r²SCAN predicts that orthorhombic HfSrO3 (Pnma) (remark: without LO-TO splitting) has a highest phonon wavenumber at q = 0 (without LO–TO splitting) of 813 cm^-1. r²SCAN+rVV10 gives orthorhombic Mo2AuS4Br (Pmm2) (remark: without LO-TO splitting) a highest phonon wavenumber at q = 0 (without LO–TO splitting) of 472 cm^-1.